First-principles data

Task: estimate the r2SCAN+rVV10 result for Fe substituting for V in Y2VO5 [C2/c] (1 in 4) (remark: doubtful: it includes the strain energy of another functional's geometry).
Answer: substitution energy 2.6 eV

Task: estimate the rev-vdW-DF2 result for Au_V in V2GaC MAX phase (site fraction 1/16) (remark: doubtful: it includes the strain energy of another functional's geometry).
Answer: substitution energy 3.6 eV

Task: estimate the LDA result for Ni_Ga in hexagonal InGaO3 (site fraction 1/8) (remark: doubtful: it includes the strain energy of another functional's geometry).
Answer: substitution energy 3.8 eV

Task: estimate the GGA-PBEsol result for Se_S in orthorhombic KInS [Cmcm, No. 63] (site fraction 1/12).
Answer: substitution energy 0.2 eV

Task: estimate the r2SCAN+rVV10 result for S_P (next to 1 Al and 3 In) in trigonal InAl3P2As2 [P3m1, No. 156] (site fraction 1/18).
Answer: substitution energy 0.2 eV

Q: What does PET-OMAD-S+D3(BJ) (machine-learned potential) give for I substituting for S (site 1 of 3) in MoSTe [P3m1] (1 in 12)?
A: The substitution energy is 1.5 eV.

Q: What does MACE-MPA-0 (machine-learned potential) give for Pb_Sb (next to 1 Co, 1 Rh and 2 Sb) in rhombohedral RhCo3Sb12 [R-3, No. 148] (site fraction 1/24)?
A: The substitution energy is 0.8 eV.

Task: estimate the HSE result for Cd_Mg in orthorhombic MgPt3 [Cmmm, No. 65] (site fraction 1/8).
Answer: substitution energy 1.3 eV

Task: estimate the GGA-PBEsol result for O_N (next to 1 C) in tetragonal MnC4N6 [P4_2/mnm, No. 136] (site fraction 1/24) (remark: not the ground state; doubtful: the cell isn't fully relaxed).
Answer: substitution energy -1.1 eV

Task: estimate the HSE result for Nb_Ti in tetragonal Hf2ZrTiO8 [P-42m, No. 111] (site fraction 1/4).
Answer: substitution energy 2.1 eV

Task: estimate the HSE result for Sb_S (next to 6 Mg) in hexagonal MgPbSSe [P-6m2, No. 187] (site fraction 1/8) (remark: doubtful: it includes the strain energy of another functional's geometry).
Answer: substitution energy 3.0 eV

Task: estimate the PET-OMat-S (machine-learned potential) result for Nb substituting for Zr in ZrTa2AlC2 [P63/mmc] (1 in 8).
Answer: substitution energy 0.8 eV

Q: What does r2SCAN+rVV10 give for Bi_Zn in ZnGeO3 ilmenite (site fraction 1/8)?
A: The substitution energy is 4.5 eV.

Task: estimate the r²SCAN result for As substituting for P (site 4 of 4) in RuSi4P4 [P1] (1 in 24).
Answer: substitution energy 0.5 eV

Task: estimate the r2SCAN+rVV10 result for Ni_Cu in tetragonal YCuOSe [P4/nmm, No. 129] (site fraction 1/8).
Answer: substitution energy 0.6 eV

Task: estimate the HSE result for Na_Pb (site 2 of 7) in triclinic Pb7SnSe3Te5 [P1, No. 1] (site fraction 1/14) (remark: doubtful: it includes the strain energy of another functional's geometry).
Answer: substitution energy -0.7 eV

Q: What does PET-MAD-S 1.6 (machine-learned potential) give for Ga substituting for Zn in BeZnSi2As4 [I-4] (1 in 4)?
A: The substitution energy is 0.2 eV.

Q: What does GGA-PBEsol give for Ta substituting for Ti in Ti [Fm-3m] (1 in 27)?
A: The substitution energy is 0.2 eV.

Q: What does GGA-PBEsol give for In_Zn in rhombohedral Co3ZnC [R-3m, No. 166] (site fraction 1/7)?
A: The substitution energy is 0.0 eV.

Q: What does AM05 give for As_Si in tetragonal Pt5PbSi [P4/mmm, No. 123] (site fraction 1/4) (remark: doubtful: it includes the strain energy of another functional's geometry)?
A: The substitution energy is 1.8 eV.

Task: estimate the BEEF-vdW result for Ir_Pt in trigonal Sr6PtNi [P-31c, No. 163] (site fraction 1/4).
Answer: substitution energy 1.5 eV

Q: What does GGA-PBEsol give for Ni_Ru (8-fold site) in tetragonal Y3NbRu4 [P4/mmm, No. 123] (site fraction 1/16)?
A: The substitution energy is -0.4 eV.

Task: estimate the GGA-PBEsol result for Zn_Cr in A15 Cr3Ge (site fraction 1/24).
Answer: substitution energy 1.7 eV

Q: What does PET-OMat-S (machine-learned potential) give for Pb_Ga in monoclinic Cu2Ga2S3Te [C2, No. 5] (site fraction 1/8)?
A: The substitution energy is 1.2 eV.